Calculated properties

According to DFT-r2SCAN, trigonal Au₂In₂Sn (space group P3m1, trigonal) has a density of states within about 0.4 eV of the Fermi level of 0.398 states/eV per atom.
At the rSCAN level, tetragonal Cd₂HfAlPd₄ (space group P4/mmm, tetragonal) (1/1 superlattice) shows a density of states within about 0.4 eV of the Fermi level of 0.434 states/eV per atom.